Calculated properties

1. Pt₃SSe₄Te, 2D form, uniaxially strained by +1.6% along a shortest lattice vector, transverse dimensions unchanged: GFN1-xTB (tight binding) E$_{strained}$ − E$_{unstrained}$ 1.519 meV atom⁻¹, 2D uniaxial stress σ (positive in tension) 0.760 N/m
2. MgZnO$_2$ (R3m): rigid-ion Morse (force field) V/N 12 Å^3/atom